DFT results

- LaGa (Pm-3m): r2SCAN free-carrier plasma energy without interband screening 3.72 eV, lowest plasmon energy ħω_pl 12.52 eV, interband transition threshold 0.43 eV, plasmonic quality factor −ε1/ε2 at 633 nm 0.09, solar energy absorption of an opaque layer 37 %, VLT (10 nm film) 17 %
- Cl8SnY2 (No. 12): r2SCAN+rVV10 shifted to the HSE06 gap principal index of refraction at λ = 589 nm with vibration direction 42° from c 1.96, index of refraction along b at a wavelength of 589 nm 2.08, 589 nm refractive index along an indicatrix axis inclined at 41° to a 2.12
- As2RhSr (No. 44): r2SCAN electric field gradient Vzz at Sr -2.62 ×10²¹ V/m², EFG asymmetry (Sr) 0.08, magnitude of the Sr quadrupole coupling constant 19.4 MHz, position of the highest-frequency peak in the strontium NQR spectrum 3.22 MHz, electric field gradient Vzz at Rh 1.01 ×10²¹ V/m², EFG asymmetry (Rh) 0.01
- ScPt2In (Fm-3m): r2SCAN intraband plasma frequency 6.53 eV, rms band velocity at the Fermi level 8.13 ×10⁵ m/s, resistivity–mean free path product (ρλ) 9.62 ×10⁻¹⁶ Ω m²